Simulation summary

HSE06 on r2SCAN geometries run on amorphous InGaZnO4 (cooled at 3 K/ps), In atom (bonded to 5 O; 3.04 Å from the defect) at interstitial H (charge +1; as a hydroxyl; nearest metals Ga at 2.3 Å, Ga at 2.6 Å, In at 2.8 Å, Zn at 2.9 Å and In at 3.0 Å) (remark: such values missed their lab check, which had only other elements; a learned potential made the glass; includes a lasting rearrangement of the glass) finished: QCC C_Q for In-115 = 152 MHz
RPBE//r2SCAN+rVV10 run on initially unpassivated InP(110) with bromine adsorbed to an areal density of 16.3 atoms/nm², reaction 1/2 Br2(g) → Br(surface), 1.47 nm^2 surface supercell (remark: r2SCAN+rVV10 missed its lab check on metals; a lower structure may exist; a rebuilt layer, which a real surface needn't reach) finished: avg. reaction energy, zero to current coverage = -0.78 eV, mean energy change of the reaction on going from 12.2 nm⁻² to this coverage = -0.25 eV
r2SCAN molecular dynamics run on fluorinated (-111) surface of monoclinic HfO2 with 18.3 fluorine atoms per square nanometer, one impact of a neutral 35 eV Ar atom, θ = 0°, impact point 0.1 Å from the topmost atom, F, trajectory 0.08 Å from F sitting 1.8 Å above the top and 0.69 Å from top-level Hf, T = 0 K, depth measured downward from the host's top atom, negative above it (remark: one trajectory, not a mean) finished: projectile depth at 1 fs = -5.00 Å, projectile depth at 6 fs = -4.35 Å, projectile depth at 11 fs = -3.70 Å, projectile depth at 16.6 fs = -3.07 Å, projectile depth at 19.4 fs = -2.83 Å, projectile depth at 42.1 fs = -2.58 Å
rev-vdW-DF2 run on Langmuir–Hinshelwood reaction of H2O* with O* giving 2 OH* on Si/Ti-terminated Ti5Si3(0001) (remark: this method missed its lab check; the program warned about an electronic state; an adsorbed atom has sunk below the surface; the barrier may be too low, as DFT didn't follow the whole path) finished: reaction barrier referenced to the separately adsorbed reactants = 0.90 eV
r2SCAN on r2SCAN+rVV10 geometries run on isolated slab with 6 metal-atom layers built from bulk P21/c ZrO2 in the (-111) orientation, Be-doped at the slab center, 1 Be on Zr sites and 1 oxygen vacancy per 44 Å², unpassivated (remark: not checked against measurements) finished: energy of solution per Be ion, wurtzite BeO taken up, monoclinic ZrO2 given off = 3.039 eV per Be, abs. change in face-to-face E_vac offset (doped vs. undoped) = 0.31 eV
rev-vdW-DF2 run on clean α-Al2O3(0001) surface, band of the antisymmetric Al-O stretch of O bonded to three Al and Hf (mixed with the Al-O stretch of O bonded to three Al and Hf; Hf-O stretch of O bonded to three Al and Hf; the lower in wavenumber of 2 such; one mode per cell) at the reacting site before the step HfCl3* → HfCl2* + Cl* (earlier: HfCl4 dissociates at its bond to Cl), supercell cross-section 1.4 nm² (remark: other bonds also changed, which the equation doesn't show) finished: mean bond distance of the stretching bonds = 1.835 Å
DFT (r2SCAN) run on magnesium at a Σ7 (0001) twist boundary in hexagonal close-packed ruthenium, 0.75 solutes per nm² of boundary (remark: this method missed its lab check) finished: E_seg at the most stable site (reference: most stable site in bulk Ru, negative = bound) = -0.76 eV
r2SCAN ΔSCF on r2SCAN+rVV10 geometries run on bare GaN(10-10), O atom (bonded to O, and to N of the surface) of intact adsorbed O2, coverage 1.01 per nm² (remark: not checked against measurements; less sure, as electrons probably drifted into a level that the hole pulls down) finished: O 1s BE shift from O with 2 bonded H neighbors in H2O vapor = -1.93 eV, O 1s core-level shift minus its initial-state part, relative to O bonded to 2 H in gas-phase H2O = -3.88 eV
r2SCAN+rVV10 run on (101)-oriented alpha-cristobalite SiO2 with 4.9 Q3 Si-OH surface sites per nm², band of the twist of CH2 bonded to C and O (mixed with the rock of CH3 bonded to C; 3 modes per cell) at the reacting site after the step O-H* + Hf(OEt)4 → O-Hf(OEt)3* + EtOH, supercell cross-section 1.6 nm² (remark: such values missed their lab check in r2SCAN+rVV10; the product may have lower forms) finished: position of the band's lowest-lying mode in the harmonic approximation = 1300 cm⁻¹, upper end of the band's harmonic frequency range = 1313 cm⁻¹
r2SCAN+rVV10 run on TiN(111), with a full layer of NH in the places of the next N, reaction N-H* + SiH3(NiPr2) → N-SiH3* + HNiPr2 (first ligand exchange), 0.93 nm² cell finished: zero-point energy correction to the activation energy from the adsorbed state = 0.01 eV, ΔZPE of the transition state relative to the separated reactants = 0.01 eV, zero-point energy correction to the adsorption energy before reaction = 0.00 eV, zero-point energy correction to the reaction energy from the separated reactants to the separated products = 0.05 eV
DFT (PBEsol) run on polar orthorhombic (Pca21) Hf0.5Zr0.5O2 with N on 3.12% of the anion sites and compensating vacancies on 1.56% of the O sites, (111) film at -2% biaxial strain, one quasi-random Hf16Zr16O61N2 cell, uniform polarization reversal through the tetragonal structure (remark: the same calculation in r2SCAN+rVV10 missed its lab check; the tetragonal structure is distorted; real films switch at far lower fields) finished: theoretical intrinsic coercivity from the steepest slope of the polarization-reversal path, forward = 9.7 MV/cm, intrinsic coercive field for backward switching, from the steepest slope of the energy path = 6.5 MV/cm
HSE06 on r2SCAN geometries run on indium gallium oxide (amorphous, 1 In per 1 Ga), In atom (neighbours O at 2.04, 2.09, 2.13, 2.14 and 2.18 Å; nearest metal Ga at 2.94 Å; 4.82 Å from the defect) at an O vacancy holding one H (charge 0; as H on metal; the missing O was bonded to 2 In and 1 Ga; nearest metals Ga at 2.0 Å, In at 2.0 Å, In at 2.1 Å, In at 3.7 Å and Ga at 3.7 Å) (remark: a learned potential made the glass; it may ionize in a larger cell; this form is never the stable one in HSE06) finished: s-orbital spin population in the atom's PAW sphere = 0.003 electrons, p-electron spin moment of the atom within its PAW sphere = 0.001 electrons, d-projected spin population within the atomic PAW sphere = 0.000 electrons